* YPd2Sn [Fm-3m], at 2.5 GPa: AM05 N(E) within ~0.2 eV of E_F 0.507 states/eV per atom, mean carrier speed at the Fermi energy 5.067 10⁵ m/s
* Al3ZnY2 [P3m1]: DFT (PBEsol) electrical resistivity at 300 K 39.9 μΩ cm
* Al3InSb2P2 [P3m1], +1% uniaxial strain along [1-100]: HSE06 hybrid DFT lowest zone-center optical phonon frequency (negative if imaginary) 42.97 cm-1
* Rh3Pd3Zn3InGa2 [Cmm2], at 4 GPa: HSEsol computed band gap E_g 0.00 eV
* PH4Br [P4/nmm]: MACE-MPA-0+D3(BJ) (machine-learned potential) (remark: without LO-TO splitting) maximum zone-center phonon frequency (no LO-TO splitting) 2308 cm-1
* Na2H2S [C2/c]: GW (G0W0 from r2SCAN) computed band gap E_g 5.93 eV
* Te [P4_1]: HISS computed band gap E_g 0.93 eV; vs expt.: Te (trigonal): band gap 0.33 eV (thermal gap)
* Li2CsF3 [I4/mmm]: DFT (PBEsol) static dielectric constant ε_0 11.9
* ZnRb3F6 [P-1]: r2SCAN meta-GGA formation energy -2.58 eV atom⁻¹
* Zn2Cd2MgO5 [Imm2]: HSE06 hybrid DFT computed direct band gap 1.805 eV
* In2NAs [R3m]: HSE06 hybrid DFT computed band gap E_g 0.00 eV
* PtNi2Te6 [R-3]: DFT (PBEsol) polycrystalline longitudinal sound velocity 3.518 km s⁻¹, transverse elastic wave velocity in the polycrystal 1.940 km s⁻¹, elastic Debye temperature θ_D 227.5 K
* TaAu4 [I4/m]: HSE06 hybrid DFT average volume per atom 17.3 Å³ per atom
* 1T-ZrS2: PET-OMAD-S+D3(BJ) (machine-learned potential) average volume per atom 20.4 Å³ per atom
* GaAgSe2 [P4_2/m]: r2SCAN meta-GGA G_VRH 4.06 GPa, E_Hill 10.55 GPa, elastic constant C11 13.61 GPa, elastic constant C12 0.85 GPa, elastic constant C13 4.42 GPa
* AlB [R-3m]: r2SCAN meta-GGA N(E) within ~0.2 eV of E_F 0.182 states/eV per atom, mean carrier speed at the Fermi energy 13.77 10⁵ m/s, orientationally averaged unscreened plasma frequency 9.822 eV, ħω_p,ab 9.941 eV, intraband plasma frequency ω_p (E ∥ c) 9.581 eV, directionally averaged resistivity–mean free path product 7.715 10⁻¹⁶ Ω m²
* Ca2AuP [R3m]: optB88-vdW formation energy -0.99 eV atom⁻¹
* V3Ru [Cmcm]: mBEEF average volume per atom 13.1 Å³ per atom
* TiAuAl [I4mm]: DFT (PBEsol) elastic constant C13 121.3 GPa, elastic constant C33 188.2 GPa, elastic constant C44 90.50 GPa, orientationally averaged unscreened plasma frequency 4.159 eV, ħω_p,ab 4.096 eV, intraband plasma frequency ω_p (E ∥ c) 4.281 eV
* Hg2InAlI4 [P1], +2.25% biaxial strain in the (001) plane: DFT (PBEsol) E_strain 2.545 meV per atom, average in-plane normal stress (+ tensile, − compressive) 0.477 GPa
* Li2KCs3P2 [Pm]: PBEsol+D3 average volume per atom 31.3 Å³ per atom
* WOF3 [Cmcm], +2.4% biaxial strain in the (100) plane, other dimensions held: r2SCAN+rVV10 avg. NN distance r_NN 1.909 Å, longest W–neighbour distance in the first coordination sphere 2.124 Å
* SiBr2Cl [C2/m], at 0.5 GPa: MACE-MPA-0+D3(BJ) (machine-learned potential) average volume per atom 32.3 Å³ per atom
* Pd4PtAg4 [I4/mmm]: HISS N(E) within ~0.2 eV of E_F 0.323 states/eV per atom